Simulation summary

ScV5Si5 (C2/m) by r²SCAN → Bader partial charge averaged over Sc sites 1.47 e, Bader partial charge averaged over V sites 0.81 e, Bader partial charge averaged over Si sites -1.10 e